Computed values

monoclinic N6 Rb1 Sc2 Ti3 (space group P2_1/m, No. 11) | DFT (r2SCAN) | net spin moment: 0.00 Bohr magnetons per atom
Ir2Ga (space group C2/m) | DFT (r2SCAN) | net spin moment: 0.00 Bohr magnetons per atom
manganotapiolite (MnTa2O6) | r2SCANh | net spin moment: 0.00 Bohr magnetons per atom
monoclinic Ac2 Ca1 Te6 Zr1 (space group P2_1/c, No. 14) | rev-vdW-DF2 | net spin moment: 0.00 Bohr magnetons per atom
LaAu3O6 (space group P21/m) | DFT (r2SCAN) | net spin moment: 0.00 Bohr magnetons per atom
hexagonal C3 Ge2 V4 (space group P6_3/mmc, No. 194) | DFT (r2SCAN) | net spin moment: 0.00 Bohr magnetons per atom
trigonal Al1 Ga2 S2 Se2 (space group P-3m1, No. 164) | r2SCAN+rVV10 | net spin moment: 0.00 Bohr magnetons per atom
triclinic Fe1 Gd1 In12 Se21 (space group P1, No. 1) | r2SCAN+rVV10 | net spin moment: 0.00 Bohr magnetons per atom
NaBaTeF (space group P4/nmm) | DFT (r2SCAN) | net spin moment: 0.00 Bohr magnetons per atom
IrSn4 (space group P3121) | DFT (r2SCAN) | net spin moment: 0.00 Bohr magnetons per atom
orthorhombic H1 Pd8 Sn16 (space group Immm, No. 71) | DFT (r2SCAN) | net spin moment: 0.00 Bohr magnetons per atom
antifluorite Rb2O (space group Fm-3m, No. 225) | r2SCAN+rVV10 | net spin moment: 0.00 Bohr magnetons per atom
Hf4Cd3PbN2 (space group P-3m1) | DFT (LDA) | net spin moment: 0.00 Bohr magnetons per atom
tetragonal C1 N1 Ti1 V1 (space group P4/nmm, No. 129) | DFT (r2SCAN) (remark: the magnetic order is undecided) | net spin moment: 0.00 Bohr magnetons per atom
hexagonal N8 Ta3 Ti2 W2 (space group P6_3/mmc, No. 194) | DFT (r2SCAN) (remark: the magnetic order is undecided) | net spin moment: 0.00 Bohr magnetons per atom
orthorhombic Ca1 Ge1 O1 Se2 (space group P2_12_12_1, No. 19) | r2SCAN+rVV10 | net spin moment: 0.00 Bohr magnetons per atom
sigma-phase W2Os | DFT (r2SCAN) | net spin moment: 0.00 Bohr magnetons per atom
tetragonal Ba5 Ga2 O5 Pt2 (space group P4/nmm, No. 129) | DFT (r2SCAN) | net spin moment: 0.00 Bohr magnetons per atom
orthorhombic Nb2 O8 W1 (space group Pmn2_1, No. 31) | DFT (r2SCAN) | net spin moment: 0.00 Bohr magnetons per atom
hexagonal As6 Ca6 Ni2 Zn3 (space group P-62m, No. 189) | r2SCAN+rVV10 | net spin moment: 0.00 Bohr magnetons per atom
hexagonal Al1 Sb1 (space group P6_3mc, No. 186) | DFT (r2SCAN) | net spin moment: 0.00 Bohr magnetons per atom
monoclinic Cs1 O4 Rb1 Sc2 (space group Pc, No. 7) | r2SCAN+rVV10 | net spin moment: 0.00 Bohr magnetons per atom
monoclinic Ge1 Nb2 O6 (space group Cc, No. 9) | DFT (r2SCAN) | net spin moment: 0.00 Bohr magnetons per atom
hexagonal Bi2 Pd2 Pt1 Sb1 (space group P6_3/mmc, No. 194) | r2SCAN+rVV10 | net spin moment: 0.00 Bohr magnetons per atom